First-principles data

1. gaseous Sn(PMe3)2Cl4, of the crystal in space group P21/c, Z = 2 (primitive cell): rev-vdW-DF2 lowest normal-mode frequency (harmonic) 10 cm⁻¹
2. gaseous Mo(dmamp)2(NtBu)2, corresponding to a hypothetical crystal of space group P-1 with a primitive cell of 2 formula units, packed as in the W analogue: rev-vdW-DF2 lowest normal-mode frequency (harmonic) 18 cm⁻¹